Simulation summary

We ran r2SCAN on Ba4Sc2Hf2O11 (space group P4/mmm) and found that its shear modulus is 80 GPa and its Young's modulus is 202 GPa.
We ran r²SCAN+rVV10 on the Y2BeTe4(201) surface (space group No. 62) (remark: may be polar) and found that its surface energy is 0.60 J/m².
We ran r2SCAN on the (0001) surface of KLiNb2O4 (space group P63/mmc) and found that its work function is 2.58 eV.
When RbHfAsSe (space group No. 11) is calculated with r2SCAN, the magnetic moment is 0.00 μB per atom.
When Ca2NbO4F (space group No. 62) is calculated with HSE06, the formation energy is -3.24 eV per atom.
We ran r2SCAN on HfTi2N3 (space group Immm) (anion: N) and found that its energy of hydrolysis to NH3 is -1.79 eV per H₂O.
When HgZn2S3 (space group Fdd2) is calculated with HSE06, the calculated least direct gap is 2.09 eV, the calculated band gap with spin-orbit coupling is 2.07 eV, the density is 5.45 g/cm³ and the energy above competing phases is 10 meV/atom.
When Tl2Si2O7 (space group No. 12) is calculated with HSE06, the volume is 12.7 Å³ per atom.
When Ca4Sc7ZrO16 (space group No. 26) is calculated with r2SCAN, the magnetic moment is 0.00 μB per atom.
We ran r²SCAN+rVV10 on Rb2CuP (space group No. 63) and found that its volume is 28.4 Å³ per atom.
We ran r2SCAN on Li3Ca2PN4 (space group P21/m) and found that its shear modulus is 73 GPa and its Young's modulus is 174 GPa.
We ran r2SCAN on Ti2Cr2C3 (space group C2/m) and found that its bulk modulus is 197 GPa.
We ran r2SCAN on RhBO3 (space group No. 167) and found that its bulk modulus is 231 GPa.
We ran r2SCAN on the ScTcC2(01-15) surface (space group No. 160) and found that its surface energy is 2.18 J/m².
We ran r²SCAN+U on NaCa3Mn4HSi8O23 (space group No. 1) and found that its formation energy is -2.87 eV per atom.
When SiSe2 (space group No. 14) is calculated with the study of doping limits (r²SCAN+rVV10, against HSE06's band edges), the p-type doping limit above the valence-band top is -0.43 eV and the n-type doping limit below the conduction-band bottom is -0.35 eV.
We ran derived from HSE06, and from the study of self-trapping (r²SCAN+rVV10, with the carrier's self-interaction removed), with any spin-orbit correction on KHTe2O6F2 (space group No. 1) and found that its calculated band gap, with any spin-orbit shift, less the depth of the self-trapped hole's level is 1.21 eV.
We ran r²SCAN+rVV10 on the (001) surface of NbV3O10 (space group P-4m2) and found that its surface energy is 0.21 J/m².
We ran r2SCAN on the (011) surface of PbGe51 (space group P1) and found that its surface energy is 1.04 J/m².
When LaBi4CrV5W3O32 (space group P1) is calculated with r²SCAN+rVV10, the density is 6.64 g/cm³, the energy above competing phases is 53 meV/atom and the cohesive energy is 5.73 eV/atom.
We ran an optimally tuned hybrid (PBE-based) on ordered GaAs0.875P0.125 (space group No. 216) and found that its tuned share of exact exchange at short range is 27.1 % and its spread of the Wannier function that it's tuned on is 3.64 Å².
We ran r²SCAN+rVV10 on Al4GeSb2Te (space group I-42m) and found that its static permittivity that screens a point charge is 11.9.
We ran r2SCAN on Ba6V12O35(O2) (space group P1) and found that its magnetic moment is 0.00 μB per atom.
We ran r2SCAN on a neutral missing O atom in HgCd2O3 (space group No. 166) and found that its change of the net moment by a vacancy is 0.00 μB.